DFT results

Formula; Symmetry; Case; Method; Remark; E_vac − EF [eV]
TiMoSe4; Cm; 2D sheet, layer count 1; rVV10; -; 5.71
Sr2Ga3(100) slab; Fdd2; t_film = 15.6 Å; SG4; -; 2.43
MgNi3(0001) slab; P6_3/mmc; t_film = 8.2 Å; SOGGA; -; 4.43
YRh2PdGa4(11-20) slab; R-3m; t_film = 10.5 Å; GGA-PBEsol; -; 4.44
Mo2Ru3Ni; P-6m2; (11-20) surface, 6.8 Å film; HSE06 hybrid DFT; doubtful; 4.08
BaFeSi3; -; (100) film, about 8 Å thick (on the ordered crystal's own axes), with Co for the outermost Fe; GGA-PBEsol; -; 3.36
Ir4Rh4Ni; -; film, in (110) orientation,, about 11 Å thick, orientation given in the ordered crystal's axes, with palladium in place of the outermost iridium; HISS; -; 5.14
TbPtP(11-20) slab; P-6m2; t_film = 4.1 Å; GGA-PBEsol; -; 3.97
Ca3Sn; P63/mmc; (0001) surface, 5.6 Å film; GGA-PBEsol; -; 3.11
TaCoNiSi3(11-20) slab; R3m; t_film = 5.8 Å; SOGGA; -; 4.49
Hf3Ti2S10; -; S-site P (PS) (site 3 of 5) in a sheet, 1/20 substitution; N12; doubtful; 6.13
Pt5PdGe2Si(010) slab; Amm2; t_film = 22.8 Å; HSE06 hybrid DFT; -; 4.96
MgScPd4Ga2(10-10) slab; R-3m; t_film = 6.4 Å; GGA-PBEsol; -; 3.90
HfZrGa2(001) slab; I-4m2; t_film = 10.1 Å; GGA-PBEsol; -; 3.18
V4MoIr5(101) slab; P4/mmm; t_film = 10.8 Å; GGA-PBEsol; -; 4.51
Rh3Sn4(10-11) slab; R-3m; t_film = 10.5 Å; SOGGA; -; 4.24